Calculations on a freestanding (010)-oriented HfO2 thin film 6 cation layers thick, cut from the ferroelectric orthorhombic Pca2_1 phase (Ps ∥ c, clean 2×1 surface supercell, 2 La_Hf and 1 V_O per 53 Å² cell, placed in the central layers) with r²SCAN+rVV10 (remark: not checked against measurements; includes the doped film's leaving its phase) yield an ECN_av(La) of 7.6, an average La bond length of 2.500 Å, an average net Bader charge per La atom of 2.17 e, a shortest interatomic distance d(La–La) of 3.97 Å, a nearest oxygen vacancy–lanthanum distance of 1.97 Å and a mean change in the vectors of bonds distant from the dopant sites of 0.39 Å.

With r²SCAN+rVV10, we obtain for a slab model of the antipolar orthorhombic Pbca ZrO2 (001) surface (free-standing, 6 cation layers) (indexing cell: 10.1 × 5.3 × 5.1 Å, surfaces: bare, defects per 53 Å² cell: 2 La_Zr and 1 V_O, dopant position: outermost cation layer) (remark: not checked against measurements) an ECN_av(La) of 4.8, an average La bond length of 2.372 Å, an average net Bader charge per La atom of 2.12 e, a shortest interatomic distance d(La–La) of 4.22 Å, a nearest oxygen vacancy–lanthanum distance of 2.32 Å and a mean change in the vectors of bonds distant from the dopant sites of 0.03 Å.